Calculated properties

bare Co(0001) surface, surface Co atom (bonded to 9 Co, and to Si of the adsorbate; 0.1 Å below the adsorbate-free surface's top heavy atom) beside reacted SiCl4 (split into Cl2Si (on Co) and 2 × Cl (on Co)), coverage 1.19 per nm² by r2SCAN on r2SCAN+rVV10 geometries (remark: other products may be lower) -> net Bader charge of the cobalt atom in the ground state -0.34 e, Bader charge on core-ionised Co, counting the hole's positive charge -0.35 e, Co local magnetic moment (spin part, ground state) 1.37 μ_B, local spin moment ms(Co) with the core hole present 0.26 μ_B